{"formula": "cubic TiSiO4 (titanium orthosilicate)", "sg": "F-43m", "case": "neutral silicon-on-titanium antisite defect (Si_Ti), 24-atom cell", "xc": "DFT (PBEsol)", "average outward relaxation of the first-neighbor shell around the defect [angstrom]": -0.151, "maximum host-atom displacement [angstrom]": 0.151}
{"formula": "monoclinic ordered InP0.2As0.8", "sg": "Cm", "case": "neutral indium-site vacancy (V_In) (site 1 of 5), 30-atom cell", "xc": "DFT (r2SCAN)", "average outward relaxation of the first-neighbor shell around the defect [angstrom]": -0.262, "maximum host-atom displacement [angstrom]": 0.315}
{"formula": "Si2CGe", "sg": "R3m", "xc": "DFT (PBE)", "volume per atom [A^3/atom]": 15.5}
{"formula": "tetragonal Fe2Ni(110)", "sg": "I4/mmm", "case": "3.5 Å film", "xc": "DFT (PBE)", "calculated VBM–CBM gap [eV]": 0.00}